Simulation summary

Formula  Method  Boron-fluorine distance in the activated complex (bond being broken) [angstrom]  dTS(F-H), forming bond [angstrom]  Absolute value of the transition-state imaginary frequency, frozen slab [cm⁻¹]  Bader charge on the adsorbate in the transition state (net) [e]  Zero-point energy correction to the forward activation energy [eV]
the reaction BF* + H* → HF* + B* on Ir(100)  rev-vdW-DF2  1.67  1.07  603  0.35  -0.03